Simulation summary

Compound; Space group; System; Functional; Remark; Largest local spin magnetic moment μ_spin [μB]
H2CuSeO5; P-1, triclinic; -; DFT (r2SCAN); -; 0.732
Al3CrZn2O8; R-3m, rhombohedral; -; DFT (r2SCAN); -; 2.578
BaYb2NiO5; Immm; (100) surface, 7.4 Å film; optPBE-vdW; "doubtful: the cells may be in different spin or electronic states, so their differences needn't come from the stated change; 4f levels left out; 4f moments left out"; 1.364
MnBa3Sb2O9; P-3m1, trigonal; substitutional Mo on the Sb site (MoSb), 1 out of 4; hybrid DFT (HSE06); doubtful; 4.538
(110) FeCa4O5 surface; I4/m, tetragonal; 10.4 Å thick; PBEsol+U; -; 3.708
Rb2NaMnF6; I4/mmm; (100) surface, 8.8 Å film; DFT (PBEsol); -; 3.333
SrCa5S6; C2/m; As substituting for S (site 2 of 2), 1 in 24; DFT (PBEsol); doubtful: two programs disagree under PBEsol; 0.473
CdVI4; C2/m, monoclinic; 2D slab, 1 ML; rVV10; -; 2.714